DFT results

Task: estimate the a model fitted to full electron-phonon transport (PBEsol, on bands fitted to HSE06's) result for GeMgO₄Zn (Imma, no. 74) (carriers: electrons).
Answer: best power factor with electrons, as a mean over directions, by a model fitted to full matrix elements 4.1 μW/(cm K²)

Task: estimate the a model fitted to full electron-phonon transport (PBEsol, on bands fitted to HSE06's) result for chalcopyrite BCuS₂ (carriers: electrons).
Answer: best power factor with electrons, as a mean over directions, by a model fitted to full matrix elements 24 μW/(cm K²)